Calculated properties

At the PBE0-D3(BJ)//ωB97X-D3(BJ) level, the gas-phase ion-pair formation e⁻ + SiMe2(NH2) → SiMe2⁺ + NH2⁻ + e⁻ (remark: not checked against measurements) shows a thermodynamic threshold (T = 0 K) of 10.56 eV.